Calculated properties

Compound & Space group & System & Functional & Relative change in the (0001) interplanar spacing [%] \\
\hline
Hg3 Li1 & #194 & +2.4% equibiaxial strain in (0001) & DFT-PBEsol & -2.902 \\
15R-carborundum & #160 & +2.4% equibiaxial strain in (0001) & DFT-PBEsol & -0.477 \\
N6 Ta1 W4 Zr1 & #156 & +1.5% equibiaxial strain in (0001) & DFT-PBEsol & -1.283 \\
ordered Mg0.25Zn0.75O & #156 & -3.6% equibiaxial strain in (0001) & DFT-PBEsol & 3.538 \\
Al1 Hf4 N3 & #194 & +0.5% equibiaxial strain in (0001) & DFT-PBE & -0.391 \\
ordered Al1.5Ga0.5O3 & #148 & -1% equibiaxial strain in (0001) & DFT-PBEsol & 0.578 \\
N2 Nb1 V1 & #156 & +0.5% equibiaxial strain in (0001) & DFT-PBE & -0.210 \\
Bi3 Ga2 In1 & #156 & -0.8% equibiaxial strain in (0001) & DFT-PBEsol & 0.613 \\